Crystal, Space group, measured, Method, Incompressibility [GPa]
potassium hyperoxide, Immm, -, r²SCAN, 27
TaW4Si10, I4/mmm, -, r²SCAN, 226
iron disilicide, Fm-3m, FeSi2 (Cmce): bulk modulus = 243.5 GPa, r²SCAN, 150
Nb3N2, R-3c, -, r²SCAN, 287